First-principles data

HISS predicts that β-zinc molybdate(110) surface (10.8 Å slab) has a theoretical energy gap of 4.57 eV. As measured, bulk ZnMoO4 (wolframite, P2/c) has a band gap of 3.22 eV.

PBEsol predicts that TiCo6Sn6(10-11) surface (space group P6/mmm) (4.0 Å slab) has a theoretical energy gap of 0.00 eV.

HSE06 predicts that a (110) film of IrCo2Al (about 7 Å thick, with Ag for the outermost Al) has a theoretical energy gap of 0.00 eV.

HISS predicts that Ni3Cu(010) surface (space group C2/m) (6.2 Å slab) has a theoretical energy gap of 0.00 eV.

HSE06 predicts that double perovskite K2LiAlH6 has a theoretical energy gap of 3.49 eV.

HSE06+D3(BJ) predicts that BiInTeS2 (space group Pm) has a theoretical energy gap of 1.02 eV.

WC predicts that Pb8Sn2S8TeSe (space group Amm2) has a theoretical energy gap of 0.51 eV.

HSE12s predicts that KBiSSe(11-20) surface (space group R3m) (8.3 Å slab) has a theoretical energy gap of 2.55 eV.

r²SCAN gives Sr2GeO4 (space group P21/c) a theoretical energy gap of 4.42 eV.

HSE06 predicts that a film, in (110) orientation, of Sr2Au2Bi (slab thickness of about 14 Å, surface indexed in the ordered cell) has a theoretical energy gap of 0.00 eV.

rev-vdW-DF2 gives L12 Mn3Sb(111) surface (6.5 Å slab) a theoretical energy gap of 0.00 eV.

HSE06 gives lithium hexafluorostannate(001) surface (space group P42/mnm) (13.8 Å slab) a theoretical energy gap of 7.78 eV.

HISS predicts that NaCl-type americium phosphide(110) surface (11.9 Å slab) has a theoretical energy gap of 0.00 eV.

HSE06 gives rock-salt neptunium monotelluride(110) surface (8.6 Å slab) a theoretical energy gap of 0.00 eV.

DD-PBE0 gives In5GaAl2As8 (space group Amm2) a theoretical energy gap of 0.69 eV.

HSE06 gives a 2D sheet of PtVMoSe6 (space group Cm) (2 ML) a theoretical energy gap of 0.00 eV.

PBEsol gives Sc8BiSb3S4 (space group Fmm2) a theoretical energy gap of 0.00 eV.

PBEsol+DMFT predicts that ScFeC2(100) surface (space group P4/nmm) (6.6 Å slab) has a theoretical energy gap of 0.00 eV.

HSE06 predicts that a film, in (001) orientation, of IrBiO4 (slab thickness of about 7 Å, surface indexed in the ordered cell) has a theoretical energy gap of 0.00 eV.

GW (G0W0 from PBEsol) predicts that KBaSb(11-20) surface (space group P63/mmc) (8.9 Å slab) has a theoretical energy gap of 0.88 eV.

r²SCAN gives V4W(10-11) surface (space group R-3m) (10.6 Å slab) a theoretical energy gap of 0.00 eV.

HSE06 gives In4HgTe3(010) surface (space group P2/c) (8.7 Å slab) a theoretical energy gap of 0.00 eV.

PBEsol gives chromium diboride(11-20) surface (space group R-3m) (8.7 Å slab) a theoretical energy gap of 0.00 eV. When bulk CrB2 (P6/mmm) is measured, the band gap is 0 eV (a metal, no gap).

HSE06 gives TiAlNb2C4(010) surface (space group C2/m) (7.7 Å slab) a theoretical energy gap of 0.00 eV.